DFT results

Na2LiSn (F-43m) was studied in PBEsol, where its formation energy from the elements equals -0.19 eV per atom.
Li2MnSiO4 (Cmc21) was studied in PBE, where its formation energy from the elements equals -2.23 eV per atom.
Within r2SCAN, FePO4 (Cmcm) is found to have a formation energy from the elements of -2.10 eV per atom. Experiment gives FePO4 (phase not stated) a formation enthalpy of -1297 kJ/mol.
KMg4Bi3 (Cmcm) was studied in r2SCAN+rVV10, where its formation energy from the elements equals -0.45 eV per atom.
VMnSi4 (P4/mmm) was studied in PBE, where its formation energy from the elements equals -0.38 eV per atom.
Within r2SCAN+U, double perovskite Ba2MnMoO6 is found to have a formation energy from the elements of -2.66 eV per atom.
BaCuScS3 (Cmcm) was studied in r2SCAN, where its formation energy from the elements equals -1.89 eV per atom.
NaCu4Se4 (P63/mmc) was studied in r2SCAN, where its formation energy from the elements equals -0.38 eV per atom.
Within r2SCAN, TaIr (Pm-3m) is found to have a formation energy from the elements of -0.30 eV per atom.
Within r2SCAN+rVV10, CsInSn2Te6 (P1) is found to have a formation energy from the elements of -0.48 eV per atom.
Be2BO2N (P3m1) was studied in PBE, where its formation energy from the elements equals -2.14 eV per atom.
Within r2SCANh, Ag3Al2Te4I (I-4m2) is found to have a formation energy from the elements of -0.44 eV per atom.
Within PBE, Sc2Rh5GaB2 (P4/mbm) is found to have a formation energy from the elements of -0.89 eV per atom.
Within r2SCAN, Cs2Ra2Pt3 (I213) is found to have a formation energy from the elements of -0.35 eV per atom.
UNi (Fd-3m) was studied in r2SCAN, where its formation energy from the elements equals -0.29 eV per atom.
Within r2SCAN, Sr2Co2O5 (Pmmm) is found to have a formation energy from the elements of -2.06 eV per atom.